Calculations on a neutral N-site vacancy (VN) (site 7 of 8) in Sc4InGa3N8 in P3m1, no. 156 (relative to the pure elements, supercell of 48 atoms) with HSE (remark: doubtful: it includes the strain energy of another functional's geometry) yield a ΔE_f of 3.43 eV.
With r²SCAN, we obtain for a neutral K interstitial (K_i) in Rb2KTeH in P4/mmm, no. 123 (relative to the pure elements, supercell of 40 atoms) (remark: doubtful) a ΔE_f of 2.72 eV.
With vdW-DF2, we obtain for neutral interstitial H (H_i) in Lu2Te3 in Fddd, no. 70 (tellurium-rich, 40 atoms/cell) (remark: doubtful: it includes the strain energy of another functional's geometry) a ΔE_f of 1.40 eV.
With GGA-PBEsol, we obtain for a neutral Zn-on-Au antisite (14-fold site) in Mg3Sc2Au2Zn in P-4m2 (32-atom cell, from the pure elements) a ΔE_f of 1.05 eV.
With r2SCAN-L, we obtain for a neutral Ti-site vacancy (VTi) in TiCoPdGa in I-4m2, no. 119 (relative to the pure elements, supercell of 32 atoms) (remark: doubtful: it includes the strain energy of another functional's geometry) a ΔE_f of 2.13 eV.
Calculations on neutral antisite Mg on the Ge sublattice (MgGe) (site 1 of 3) in Sr2MgPd3Ge4 in P-4m2, no. 115 (relative to the pure elements, supercell of 30 atoms) with GGA-PBEsol yield a ΔE_f of 0.01 eV.
Calculations on a neutral Si-site vacancy (VSi) (9-fold site) in MgScPt4Si2 in Amm2, no. 38 (relative to the pure elements, supercell of 24 atoms) with mBEEF (remark: doubtful: it includes the strain energy of another functional's geometry) yield a ΔE_f of 2.36 eV.
With r²SCAN, we obtain for a neutral Zr-site vacancy (VZr) in ZrRuAl in P31m, no. 157 (relative to the pure elements, supercell of 27 atoms) a ΔE_f of 3.82 eV.
With HSE, we obtain for neutral antisite Mg on the Sn sublattice (MgSn) in Mg3Zn2Sn in P4/mmm, no. 123 (relative to the pure elements, supercell of 54 atoms) (remark: doubtful: it includes the strain energy of another functional's geometry) a ΔE_f of 0.07 eV.
Calculations on neutral antisite Sn on the Si sublattice (SnSi) (site 5 of 6) in SnSi6 in C2/m, no. 12 (tin-rich, 42 atoms/cell) with GGA-PBEsol yield a ΔE_f of 0.43 eV.
With r2SCAN+rVV10, we obtain for a neutral Pb-on-Se antisite (next to 6 Pb) in Pb4SnS3Se2 in Imm2 (30-atom cell, from the pure elements) a ΔE_f of 3.17 eV.
Calculations on a neutral O vacancy in CsC2O2 in C2/m (40-atom cell, from the pure elements) with HSE (remark: doubtful: it relaxed to a cell whose proportions differ from the given one's by over 8%) yield a ΔE_f of 4.30 eV.